Compound, Symmetry, Theory, Remark, Result
V5SiO8, F-43m, r2SCAN+U, the magnetic order is undecided, largest atomic moment 1.98 μB; magnetisation 0.00 T; lead of parallel spins over the best other order -167 meV per magnetic atom
FeLa2S4, P2/c, r2SCAN+rVV10, -, largest atomic moment 3.27 μB; magnetisation 0.00 T; lead of parallel spins over the best other order -1 meV per magnetic atom
TcSnO4, I41md, HSE06, -, largest atomic moment 1.74 μB; magnetisation 0.00 T; lead of parallel spins over the best other order -84 meV per magnetic atom
MoV8Ge, P2/m, r2SCAN, the magnetic order is undecided, largest atomic moment 0.22 μB; magnetisation 0.03 T; size of the spin polarisation at Fermi level 5 %; lead of parallel spins over the best other order 0.0 meV per magnetic atom
MnNi4Be2Ga, P4/mmm, r2SCAN, -, largest atomic moment 3.50 μB; magnetisation 0.72 T; size of the spin polarisation at Fermi level 11 %; lead of parallel spins over the best other order 25 meV per magnetic atom
RuCo2Sb4, P21/c, r2SCAN+rVV10, -, largest atomic moment 0.68 μB; magnetisation 0.01 T; size of the spin polarisation at Fermi level 10 %
Ni2Li3N2, Pmm2, r2SCAN, -, largest atomic moment 0.49 μB; magnetisation 0.01 T; size of the spin polarisation at Fermi level 1 %; lead of parallel spins over the best other order -6 meV per magnetic atom
VAsO4F, C2/m, r2SCAN+U+rVV10, -, largest atomic moment 0.80 μB; magnetisation 0.00 T; lead of parallel spins over the best other order -1 meV per magnetic atom
MnAcLa2PO3Te, P4/nmm, HSE06, -, largest atomic moment 4.13 μB; magnetisation 0.00 T; lead of parallel spins over the best other order -404 meV per magnetic atom
CmSI, Pmmn, r2SCAN+rVV10, -, largest atomic moment 6.68 μB; magnetisation 0.00 T; lead of parallel spins over the best other order -15 meV per magnetic atom
MnRu2Se5, R3m, r2SCAN+rVV10, the magnetic order is undecided, largest atomic moment 4.05 μB; magnetisation 0.00 T
Zn3Mn2V5, Pmma, r2SCAN, the magnetic order is undecided, largest atomic moment 3.10 μB; magnetisation 0.08 T; size of the spin polarisation at Fermi level 2 %
Pd9CoNb2, I4/mmm, r2SCAN, -, largest atomic moment 2.24 μB; magnetisation 0.00 T; size of the spin polarisation at Fermi level 0.00 %; lead of parallel spins over the best other order -63 meV per magnetic atom
PbFe4TeO9, Pmc21, r2SCAN+U, -, largest atomic moment 3.88 μB; magnetisation 0.00 T; lead of parallel spins over the best other order -183.5 meV per magnetic atom
ScNiO2, C2/m, r2SCAN, -, largest atomic moment 0.97 μB; magnetisation 0.00 T; lead of parallel spins over the best other order -3 meV per magnetic atom
NiAuO5N, C2, r2SCAN+rVV10, the magnetic order is undecided, largest atomic moment 1.35 μB; magnetisation 0.08 T; size of the spin polarisation at Fermi level 100 %; lead of parallel spins over the best other order 0.0 meV per magnetic atom